Calculated properties

Crystal, Symmetry, Case, lab value, Method, Result
Y₂ScAlO₆, I4/m, -, -, PBEsol, density 5.195 g/cc; avg. NN distance r_NN 1.977 Å; cell parameter a 5.379 Å; c lattice constant 7.640 Å; average Y-site bond length (4 nearest neighbors) 2.331 Å
galena (PbS), Fm-3m, -, "smallest direct gap 0.41 eV (rocksalt, 300 K)", GW (G0W0 from PBE), computed minimum direct band gap 0.791 eV
half-Heusler LuNiSb, F-43m, +1.2% biaxial strain in the (111) plane, -, PBE0, computed bandgap energy 0.94 eV
ordered Hf₀.₅Ti₀.₅Se₂, P2₁/m, P21/m order with 25% unlike pairs, -, GW (G0W0 from PBE), computed bandgap energy 0.90 eV
ordered Sn₀.₂₅Ge₀.₇₅, P3m1, -, -, PBEsol, volume 25.7 Å^3/atom
Ta₃WS₈, Imm2, -, -, PBE+D3(BJ), formation enthalpy -1.10 eV atom⁻¹
CrBiMoSb₃, Pm, -2.4% uniaxial strain along [100], -, MACE-MPA-0 (machine-learned potential), volume 24.0 Å^3/atom
Zr2InC MAX phase, P63/mmc, -1.5% biaxial strain in the (0001) plane, -, LDA, volume 17.2 Å^3/atom